With r2SCAN+rVV10, we obtain for a surface Mo atom (bonded to 10 Mo, and to F of the adsorbate; level with the adsorbate-free surface's top heavy atom; one of 5 alike) beside reacted SF4 (split into S (on Mo) and 4 × F (on Mo)) on bare Mo(110) (coverage 0.89 per nm²) (remark: other products may be lower) a minimum Mo–Mo bond length of 2.54 Å, a longest Mo–Mo bond length of 3.16 Å and a Mo–F bond length to the adsorbate of 2.11 Å.
Calculations on the reaction Ir(MeCp)(cod)* → Ir(MeCp)* + cod* on Ir(111) precovered with 1.2 (MeCp) per nm² (1.61 nm² cell, cod: 1,5-cyclooctadiene) with optB88-vdW//rev-vdW-DF2 (remark: the same calculation in rev-vdW-DF2 missed its lab check on clean surfaces' barriers; a lower path, on which other bonds change too, may exist; DFT didn't follow the whole path) yield a reaction barrier measured from the adsorbed reactant of 2.19 eV and a transition-state level on the energy profile, with the gas-phase reactant as zero of 0.79 eV.
Calculations on the reaction of the HF2⁻ anion with Ge(OGeH3)2(OH)–OGeH3 (model compound for GeO2) that cleaves the Ge–O linkage in water (associative pathway, 3 additional explicit waters, etchant concentration 1 mol/L) with LC-ωPBE-D3(BJ)/SMD//B3LYP-D4 (remark: this method missed its lab check) yield a Δ‡G at 25 °C (greatest increase from the reactants or any preceding local minimum) of 44.6 kJ/mol and a decadic logarithm of the Eyring–Polanyi rate per bond in s⁻¹ at 25 °C with etchant at 1 mol dm⁻³ of 5.0.
Calculations on a Ga atom (bonded to 4 O; 2.94 Å from the defect) at an O vacancy (charge +2; the missing O was bonded to 4 Zn; nearest metals Zn at 1.9 Å, Zn at 2.0 Å, Zn at 2.3 Å, Zn at 2.4 Å and Ga at 2.9 Å) in amorphous gallium zinc oxide with an atomic Ga:Zn ratio of 1:5 with r2SCAN (remark: such values missed their lab check; a learned potential made the glass) yield a ⁷¹Ga NMR quadrupolar coupling parameter C_Q of 17.6 MHz and an electric-field-gradient (EFG) asymmetry η of 0.57.
Calculations on near-surface O out-diffusion in Ru(10-11) (1.5 at./nm² of O, subsurface-to-surface migration between the most stable sites, starting depth up to 2.15 Å) with BEEF-vdW + harmonic transition-state theory on rescaled rev-vdW-DF2 geometries and vibrations (remark: the same calculation in rev-vdW-DF2 missed its lab check) yield a log₁₀ rate constant (s⁻¹) at 200 °C of 13.0, a log₁₀ rate constant (s⁻¹) at 300 °C of 13.1 and a log₁₀ rate constant (s⁻¹) at 400 °C of 13.1.
With PBEsol on HSE06 geometries, we obtain for the N-Sn pair (N_O–Sn_Ga) in beta-gallium sesquioxide (C2/m, No. 12) (charge +1, spin 1/2, on the Ga site with 6 O at a mean 2.00 Å and the O site with 3 Ga at a mean 1.87 Å, about Cs symmetry, nucleus: Ga with 4 O at 1.82 to 1.89 Å, 3.46 Å from the atom with the most spin, mean of 2 alike) a ⁶⁹Ga quadrupole coupling constant of 19.7 MHz and a ∫(ρ↑ − ρ↓) dV over the atom's Voronoi cell of -0.001 electrons.
Calculations on the Sr-Zr pair (Sr_Hf–Zr_Hf) in monoclinic hafnium(IV) oxide (P21/c, No. 14) (charge -2, atom: Sr with 7 O at 2.27 to 2.46 Å, part of the defect) with r2SCAN ΔSCF (remark: such values missed their lab check, which had only other elements) yield a Sr 3d XPS chemical shift vs. Sr on the Hf site (q = -2) of 0.04 eV, an initial-state contribution to the Sr 3d core-level shift relative to substitutional Sr on the Hf site in charge state -2 of 0.04 eV and a final-state component of the Sr 3d CLS (vs. Sr_Hf with q = -2) of 0.00 eV.
Calculations on a surface Pd atom (bonded to 9 Pd, and to Ga of the adsorbate; level with the adsorbate-free surface's top heavy atom; one of 3 alike) beside reacted GaMe3 (split into CH3Ga (on Pd) and 2 × CH3 (on Pd)) on clean (111) surface of palladium (at a coverage of 0.95/nm²) with r2SCAN+rVV10 (remark: other products may be lower) yield a minimum Pd–Pd bond length of 2.72 Å, a longest Pd–Pd bond length of 2.82 Å and a Pd–Ga bond length to the adsorbate of 2.43 Å.
With r2SCAN ΔSCF, we obtain for an In atom (with a share of the trapped electrons; neighbours O at 2.16, 2.33, 2.41 and 2.51 Å; nearest metal In at 2.86 Å; 2.0 Å from the defect) at an O vacancy holding one H (charge -1; as H on metal; the missing O was bonded to 3 In and 1 Zn; nearest metals In at 2.0 Å, In at 2.0 Å, Zn at 2.3 Å, In at 2.5 Å and In at 3.7 Å) in amorphous mixed oxide of indium, gallium and zinc in the atomic proportions 5:1:3 (remark: not checked against measurements; a learned potential made the glass; it may ionize in a larger cell; metals trap two of the electrons, and in HSE06 such forms are almost never as stable as charge +1; without the cell's charged background, about 0.2 eV higher per unit of positive charge) an In 3d XPS binding energy shift vs. the mean over In atoms in the defect-free film of -0.37 eV.
Calculations on an O atom (bonded to 2 In and 1 Ga; 3.29 Å from the defect) at an O vacancy (charge 0; the missing O was bonded to 1 In and 2 Ga; nearest metals Ga at 1.6 Å, In at 1.7 Å, Ga at 2.8 Å, Ga at 3.2 Å and Ga at 3.6 Å) in amorphous mixed oxide of indium, gallium and zinc in the atomic proportions 2:3:1 with HSE06 on r2SCAN geometries (remark: such values missed their lab check; a learned potential made the glass; includes a lasting rearrangement of the glass) yield a ¹⁷O quadrupolar coupling constant C_Q of 4.93 MHz.
With r2SCAN ΔSCF on r2SCAN+rVV10 geometries, we obtain for a Br atom (in a molecule with no bond to the surface; bonded to 3 F) of intact adsorbed BrF3 on low-cristobalite SiO2 (101) facet terminated by single silanols at 4.9/nm² (at a coverage of 0.61/nm²) (remark: not checked against measurements; less sure, as electrons probably drifted into a level that the hole pulls down) a Br 3d5/2 CLS relative to Br coordinated to 3 F in an isolated BrF3 molecule of -1.45 eV and a final-state effect on the Br 3d5/2 core-electron binding energy shift from Br bonded to 3 F in gaseous BrF3 of -1.35 eV.
Calculations on an O atom (bonded to 2 In and 1 Ga; 2.72 Å from the defect) at interstitial H (charge +1; as a hydroxyl; nearest metals Ga at 2.4 Å, In at 2.6 Å, In at 2.7 Å, In at 3.4 Å and In at 3.6 Å) in amorphous indium gallium oxide with an atomic In:Ga ratio of 3:1 with LAK on r2SCAN geometries (remark: such values missed their lab check; a learned potential made the glass) yield a ¹⁷O quadrupolar coupling constant C_Q of 4.05 MHz.
With HSE06, we obtain for Ti at the Hf position (Ti_Hf) in hafnium(IV) silicate (I41/amd, No. 141) (charge -1, spin 1/2, about D2d symmetry, nucleus: Ti with 8 O at 2.12 to 2.27 Å, part of the defect and with the most spin) (remark: transition-metal guests' couplings missed their lab check; the orbital term is left out, and may be large) a dipolar hyperfine constant T for ⁴⁷Ti (A∥ = a_iso + 2T) of 18.9 MHz.
Calculations on an interfacial N dangling bond backed by two Si and one Ga, with F added, in Si3N4 on the polar faces of GaN (a-Si3N4/GaN(0001) Ga-face, interface 1, 1.1 Å into the a-Si3N4) with HSE06 (remark: one site in one model; the site was built around H, so may be tight; a lower structure may be missing; the passivant doesn't stay bonded at the defect; the defect moves or rebonds away from this site; not checked against measurements) yield an EB for F relative to F_i 4.7 Å into a-Si3N4 (EF at GaN midgap, EB > 0 bound) of -0.60 eV and a F dissociation energy to an interstitial site 4.7 Å into a-Si3N4, EF at the GaN CBM (positive if bound) of -0.65 eV.
With PBE0-D3(BJ)//ωB97X-D3(BJ), we obtain for the gas-phase fragmentation of LaCl2(NiPr2) into separated NiPr2⁺ (isomerized) and LaCl2⁻ ions by inelastic electron scattering (remark: not checked against measurements) a thermochemical threshold at 0 K of 7.18 eV.
With RPBE, we obtain for a single O vacancy near where noncrystalline Al2O3 meets the (001) face of SnO (7.6 Å into the SnO from interface 1, total charge 0, reaction: the O vacancy + H2 → 2 H on its cations) (remark: one path at one site in one model; not checked against measurements) an initial-state energy relative to the isolated neutral site and gas-phase H2 of 1.39 eV, an ETS − E(site⁰) − E(H2, gas) of 1.61 eV and an energy of the final state with respect to the neutral site plus free H2 of 0.77 eV.